Simulation summary

the reaction Ir(EtCp)(chd)* → Ir(cyclo[C(CHCH3)CHCHCHCH])(chd)* + H* on Ir(211) precovered with 7.7 CO per nm², 1.82 nm² cell, chd: 1,3-cyclohexadiene | r2SCAN+rVV10//rev-vdW-DF2 (remark: the same calculation in rev-vdW-DF2 missed its lab check on clean surfaces' barriers; the barrier may be far too high, as the path may not begin at the reactant's lowest pose) | energy of the transition state relative to the gas-phase reactant: -1.90 eV
splitting of an acac ligand from adsorbed Mo(acac)3, giving adsorbed Mo(acac)2 and co-adsorbed acac, on the molybdenum (110) surface precovered with 4.6 CH₃ per square nanometre, 1.75 nm² cell, acac: acetylacetonate | optB88-vdW//rev-vdW-DF2 (remark: the same calculation in rev-vdW-DF2 missed its lab check on clean surfaces' barriers; any barrier to entering the layer is left out) | energy of the transition state relative to the gas-phase reactant: -2.03 eV
the reaction Rh(acac)(cod)* → Rh(acac)* + cod* on Rh(111) precovered with 11.4 Al per nm², 1.57 nm² cell, acac: acetylacetonate, cod: 1,5-cyclooctadiene | optB88-vdW//rev-vdW-DF2 (remark: the same calculation in rev-vdW-DF2 missed its lab check on clean surfaces' barriers; the layer has a lower arrangement that the search missed; the barrier may be far too high, as the path may not begin at the reactant's lowest pose; the saddle has no imaginary mode on a rigid slab; the surface itself rearranges; the search may have missed a lower arrangement of the layer) | energy of the transition state relative to the gas-phase reactant: -3.24 eV
SiHI₃* → SiI₃* + H* on the Si-terminated (101̄1) surface of hexagonal MoSi₂ | RPBE//rev-vdW-DF2 (remark: the saddle is mainly another motion than the bond's breaking; further bonds break past the saddle) | energy of the transition state relative to the gas-phase reactant: 0.70 eV
reaction Ni(CH2CHCH2)(Cp)* → Ni(Cp)* + CH2CHCH2* on Al/Ni-terminated NiAl(110) precovered with 4.3 C2H5 per nm², 0.94 nm² surface supercell | RPBE//rev-vdW-DF2 (remark: the layer rearranges into a higher form than its reference, and a lower one may exist; DFT didn't follow the whole path) | energy of the transition state relative to the gas-phase reactant: 4.05 eV
the reaction HCOOH* → CHOH* + O* on Ru(0001) precovered with 1.9 chd per nm², 1.59 nm² cell, chd: 1,3-cyclohexadiene | r2SCAN+rVV10//rev-vdW-DF2 (remark: the same calculation in rev-vdW-DF2 missed its lab check on clean surfaces' barriers; any barrier to entering the layer is left out) | energy of the transition state relative to the gas-phase reactant: -0.20 eV